DFT results

When W in place of one Al atom 4.9 Å below the Al/Sc-terminated Al3Sc(111) surface is calculated with RPBE on rescaled rev-vdW-DF2 geometries (remark: the same calculation in rev-vdW-DF2 missed its lab check on pure metals), the W-for-Al substitution energy vs. solid tungsten and aluminum is 1.42 eV.
When I in place of one Si atom 4.4 Å below the Si-terminated tetragonal MoSi2(112) surface is calculated with RPBE on rescaled rev-vdW-DF2 geometries (remark: the same calculation in rev-vdW-DF2 missed its lab check on pure metals), the incorporation energy of I in place of Si (I supplied by gaseous HI minus ½ H₂, displaced atom going to crystalline Si) is 4.38 eV.
We ran rev-vdW-DF2 on a substitutional Mo impurity at a lattice site 0.3 Å beneath the (101̄1) surface of Ru (remark: this method missed its lab check on pure metals) and found that its Mo-for-Ru substitution energy vs. solid molybdenum and ruthenium is -0.13 eV and its segregation energy ΔE_seg referenced to a like site 4.4 Å beneath the surface (negative values favour this site) is 0.16 eV.
We ran rev-vdW-DF2 on a substitutional Cl impurity at a lattice site 0.7 Å beneath the (111) surface of Mo (Cl shifts off the site during geometry optimization) (remark: this method missed its lab check on pure metals) and found that its incorporation energy of Cl in place of Mo (Cl supplied by gaseous HCl minus ½ H₂, displaced atom going to crystalline Mo) is -0.89 eV and its segregation energy ΔE_seg referenced to a like site 5.2 Å beneath the surface (negative values favour this site) is -4.75 eV.
We ran BEEF-vdW on rescaled rev-vdW-DF2 geometries on Al substituting for one Rh atom 2.2 Å beneath the stepped Rh(211) surface (remark: the same calculation in rev-vdW-DF2 missed its lab check on pure metals) and found that its Al-for-Rh substitution energy vs. solid aluminum and rhodium is -2.15 eV and its segregation energy ΔE_seg referenced to a like site 4.5 Å beneath the surface (negative values favour this site) is -0.44 eV.
When substitutional Ti at the Ru site 2.1 Å below the Al/Ru-terminated RuAl(110) surface is calculated with rev-vdW-DF2 (remark: this method missed its lab check on pure metals), the Ti-for-Ru substitution energy vs. solid titanium and ruthenium is -1.09 eV and the segregation energy ΔE_seg referenced to a like site 4.2 Å beneath the surface (negative values favour this site) is -1.03 eV.
We ran RPBE on rescaled rev-vdW-DF2 geometries on a single Ge-for-Ni substitution 4.0 Å under the mixed Ni–Si termination of NiSi(111) (lattice constants ordered b < a < c) (remark: the same calculation in rev-vdW-DF2 missed its lab check on pure metals) and found that its Ge_Ni defect formation energy (μ_Ge from solid Ge, μ_Ni from ferromagnetic bulk Ni) is 2.87 eV.
When Mg in place of one Si atom 4.4 Å below the Si-terminated C54-TiSi2(111) surface (axes a < b < c) is calculated with BEEF-vdW on rescaled rev-vdW-DF2 geometries (remark: the same calculation in rev-vdW-DF2 missed its lab check on pure metals; the clean surface is partly reconstructed), the Mg-for-Si substitution energy vs. solid magnesium and silicon is 1.42 eV.
When substitutional Ag on the W site in amorphous W₃₆Si₁₄N₅₀ (average over sites) is calculated with RPBE on r2SCAN geometries (remark: not checked against measurements; a learned potential made the glass; the glass settled further at some sites), the substitution energy relative to bulk Ag and bulk W is 1.30 eV.
When substitutional Ag at the Si site 4.4 Å below the Co/Si-terminated CoSi(100) surface is calculated with BEEF-vdW on rescaled rev-vdW-DF2 geometries (remark: the same calculation in rev-vdW-DF2 missed its lab check on pure metals; the clean slab may be magnetic), the Ag-for-Si substitution energy vs. solid silver and silicon is 3.26 eV.
When substitutional Sn on the Ta site in amorphous Ta₂N (average over sites) is calculated with RPBE on r2SCAN geometries (remark: not checked against measurements; a learned potential made the glass), the substitution energy relative to bulk Sn and bulk Ta is 2.19 eV.
When a substitutional In impurity at a lattice site 3.6 Å beneath the (100) surface of Cu is calculated with r2SCAN+rVV10 on rescaled rev-vdW-DF2 geometries (remark: the same calculation in rev-vdW-DF2 missed its lab check on pure metals), the E_form(In_Cu) with respect to InH₃(g) − 3/2 H₂(g) and solid Cu is -1.69 eV and the segregation energy ΔE_seg referenced to a like site 5.4 Å beneath the surface (negative values favour this site) is 0.01 eV.
When F-doped stepped Ir(211) (one substitutional dopant in the top plane) (F shifts off the site during geometry optimization) is calculated with BEEF-vdW on rescaled rev-vdW-DF2 geometries (remark: the same calculation in rev-vdW-DF2 missed its lab check on pure metals; metastable, as the impurity lies lower away from the site), the incorporation energy of F in place of Ir (F supplied by gaseous HF minus ½ H₂, displaced atom going to crystalline Ir) is 0.27 eV and the segregation energy ΔE_seg referenced to a like site 4.6 Å beneath the surface (negative values favour this site) is -4.08 eV.
When Ru in place of one Ni atom 4.2 Å below the Al/Ni-terminated NiAl(110) surface is calculated with RPBE on rescaled rev-vdW-DF2 geometries (remark: the same calculation in rev-vdW-DF2 missed its lab check on pure metals), the Ru_Ni defect formation energy (μ_Ru from solid Ru, μ_Ni from ferromagnetic bulk Ni) is -0.06 eV.
We ran BEEF-vdW on rescaled rev-vdW-DF2 geometries on Br in place of one Ti atom 2.2 Å below the Ti(0001) surface (remark: the same calculation in rev-vdW-DF2 missed its lab check on pure metals; magnetic, but relaxed without spin) and found that its incorporation energy of Br in place of Ti (Br supplied by gaseous HBr minus ½ H₂, displaced atom going to crystalline Ti) is 1.43 eV and its segregation energy ΔE_seg referenced to a like site 4.5 Å beneath the surface (negative values favour this site) is 0.34 eV.
We ran BEEF-vdW on rescaled rev-vdW-DF2 geometries on substitutional C at the Co site 4.1 Å below the Al/Co-terminated CoAl(110) surface (C shifts off the site during geometry optimization) (remark: the same calculation in rev-vdW-DF2 missed its lab check on pure metals) and found that its energy of substituting carbon from gaseous CH₄ less 2 H₂ for cobalt, with the removed atom going to ferromagnetic solid cobalt is 5.41 eV.